HISS run on Si dangling bond (backed by one Ge, one O and one Si) near the interface of HfO2/SiO2 on Si0.75Ge0.25(001) strained to Si, 0.6 Å into the Si0.75Ge0.25 from interface 1, the upper (001) face of Si0.75Ge0.25 against SiO2, total charge 0, reaction: Si-H + H2O → Si-OH + H2 (remark: one path at one site in one model; the products have a lower arrangement; not checked against measurements) finished: reverse reaction barrier = 1.67 eV
RPBE//r2SCAN+rVV10 run on bare anatase TiO2(001) surface, etch step CH3F(g) → CH3 (on 1 O) + F (on 1 Ti) (CH3F breaking its C-F bond), 1.28 nm² slab cell (remark: not checked against measurements; a higher saddle may lie on the way; the saddle covers only a later part of the step; the saddle covers only part of the step) finished: activation energy of the reverse reaction = 3.01 eV